Rb2HfO2(OH)2 (C2/m) | r²SCAN | distance to the next valence band 0.22 eV
monoclinic AsHMg₂ (P2₁/m) | r2SCAN shifted to the HSE06 gap | refractive index at 589 nm (perpendicular to the bc plane) 2.29 | refractive index at 589 nm (along b) 2.65 | refractive index at 589 nm (along c) 2.66
CaIrF6 (Fm-3m) | r²SCAN | formation energy -2.6 eV per atom
Y2FeRhAl4 (Amm2) | r²SCAN | mean Bader basin volume (Y) 16.1 Å³ | mean Bader basin volume (Fe) 26.3 Å³ | mean Bader basin volume (Rh) 32.6 Å³ | mean Bader basin volume (Al) 14.5 Å³
tetragonal Ni₆SnTe₂ (I4mm) | r²SCAN | nearest neighbours (Ni–Te) 2.47 Å | nearest neighbours (Ni–Ni) 2.59 Å | nearest neighbours (Ni–Sn) 2.59 Å
tetragonal Na₄PoS (I4₁/amd) | r2SCAN+rVV10 | distance to the next valence band 0.00 eV
monoclinic PtY₂Zn (P2₁/m) | r²SCAN | mean Bader charge (Y) 1.62 e | mean Bader charge (Pt) -2.27 e | mean Bader charge (Zn) -0.98 e
orthorhombic Ni₃Y₂Zn (Fmmm) | r²SCAN | states at the Fermi level 0.75 per eV per atom
rhombohedral MgO₆PbTl₂ (R3) | r²SCAN | r2SCAN gap without the coupling 0.50 eV
orthorhombic ordered Sr₀.₇₅Ca₀.₂₅O (Cmmm) | r²SCAN | hole mass (along a) 1.1 m_e | hole mass (along c) 1.2 m_e | hole mass (along b) 2.2 m_e
tetragonal AgAl₂Zr (P4/mmm) | r²SCAN | plasma frequency 4.80 eV | rms Fermi velocity 6.68 ×10⁵ m/s | resistivity times mean free path 15.4 ×10⁻¹⁶ Ω m² | lowest plasma frequency 4.37 eV | highest plasma frequency 5.57 eV | resistivity times mean free path along best axis 10.9 ×10⁻¹⁶ Ω m²
orthorhombic CuNb₅Ru₆ (Immm) | r²SCAN | colour CIELAB (L*) 82 | colour CIELAB (a*) -1 | colour CIELAB (b*) -1 | colour CIELAB (C*) 2
trigonal Ba₃CeNi₂O₈ (P3̄m1) | r2SCAN+U | mean electron effective mass 4.60 electron masses
monoclinic BiCu₂O₆Ru (C2/c), Mössbauer hyperfine parameters of 99Ru | r²SCAN | isomer shift against Ru metal (Ru) 0.04 mm/s | quadrupole coupling (Ru) 0.24 mm/s | field gradient Vzz (Ru) 3.08 ×10²¹ V/m² | field gradient's asymmetry (Ru) 0.15
monoclinic N₂S₂Te (C2/m) | r2SCAN+rVV10 | hole density of states mass 6.9 m_e | effective density of valence states at 300 K 4.6e+20 per cm³ | distance to the next valence band 1.23 eV
monoclinic Au₃P₇Si (P2₁/m) | r²SCAN | states at Fermi level with spin-orbit coupling 0.02 per eV per atom